Calculated properties

## TiNb2Br7 in I4/mmm
r2SCAN+D4 results
magnetic moment per atom: 0.00 μB/atom

## Ti3Cr3SbAs2 in P-62m
r2SCAN results
magnetic moment per atom: 0.77 μB/atom

## PbCl<sub>4</sub> in P-6m2
PBE results
magnetic moment per atom: 0.00 μB/atom

## CdSb in P2<sub>1</sub>/c
r2SCAN results
magnetic moment per atom: 0.00 μB/atom

## Cs<sub>3</sub>Fe<sub>2</sub>Cl<sub>9</sub> in P6<sub>3</sub>/mmc
r2SCAN+rVV10 results
magnetic moment per atom: 0.00 μB/atom

## YAcS<sub>3</sub> in Cmcm
r2SCAN results
magnetic moment per atom: 0.00 μB/atom

## BaSi<sub>3</sub>P<sub>2</sub>Se<sub>4</sub> in C2
r2SCAN+rVV10 results
magnetic moment per atom: 0.00 μB/atom

## Cr<sub>2</sub>F<sub>9</sub> in P1
r2SCAN+U results
remark: the magnetic order is undecided
magnetic moment per atom: 0.27 μB/atom

## TiCl<sub>3</sub> in C2/m
r2SCAN+U+rVV10 results
magnetic moment per atom: 0.00 μB/atom

## Sc<sub>2</sub>MgC in P-3m1
r2SCAN results
magnetic moment per atom: 0.00 μB/atom

## LaMgAgP<sub>2</sub> in P3m1
r2SCAN+rVV10 results
magnetic moment per atom: 0.00 μB/atom

## triclinic DyB2O4I in P-1, No. 2
r2SCAN+rVV10 results
remark: 4f moments left out
magnetic moment per atom: 0.00 μB/atom

## NaLiSe in Pnma
r2SCAN results
magnetic moment per atom: 0.00 μB/atom

## Ruddlesden-Popper Sr<sub>2</sub>HfO<sub>4</sub> in I4/mmm
HSE06 results
magnetic moment per atom: 0.00 μB/atom

## BaZn<sub>2</sub> in C2/m
r2SCAN results
magnetic moment per atom: 0.00 μB/atom

## α-MoSi<sub>2</sub> in I4/mmm
PBE results
magnetic moment per atom: 0.00 μB/atom

## CsSrInSe<sub>3</sub> in Cmcm
PBE results
magnetic moment per atom: 0.00 μB/atom

## LiOsMoO<sub>6</sub> in P4<sub>2</sub>nm
r2SCAN+U results
magnetic moment per atom: 0.00 μB/atom

## Mn2VCl6 in P-31m
PBE results
magnetic moment per atom: 0.78 μB/atom

## zinc-blende CdTe in F-43m
r2SCAN results
magnetic moment per atom: 0.00 μB/atom

## Heusler MgNi<sub>2</sub>Sb
r2SCAN results
magnetic moment per atom: 0.00 μB/atom

## MnGaF<sub>3</sub> in Cmcm
r2SCAN+U results
magnetic moment per atom: 0.00 μB/atom

## Ce<sub>2</sub>Ir<sub>5</sub>B<sub>2</sub> in R-3m
r2SCAN results
remark: the magnetic order is undecided
magnetic moment per atom: 0.10 μB/atom

## Tl<sub>2</sub>HgO<sub>2</sub> in Pnnm
rev-vdW-DF2 results
magnetic moment per atom: 0.00 μB/atom

## RaSr<sub>2</sub>TeO<sub>6</sub> in Imm2
r2SCAN results
magnetic moment per atom: 0.00 μB/atom

## Tl2CuCoCl6 in I4/m
r2SCAN+U+rVV10 results
remark: the magnetic order is undecided
magnetic moment per atom: 0.20 μB/atom

## Chevrel phase EuMo<sub>6</sub>S<sub>8</sub>
PBE results
magnetic moment per atom: 0.43 μB/atom

## PaIn<sub>3</sub> in Pm-3m
r2SCAN results
magnetic moment per atom: 0.00 μB/atom

## Gd2PtSb2 in P63mc
r2SCAN results
magnetic moment per atom: 0.00 μB/atom

## tetragonal PbTiO3 in P4mm
PBE results
magnetic moment per atom: 0.00 μB/atom

## chalcopyrite ZnSnP<sub>2</sub>
PBE results
magnetic moment per atom: 0.00 μB/atom

## RbCuSb2Te4 in R3m
r2SCAN+rVV10 results
magnetic moment per atom: 0.00 μB/atom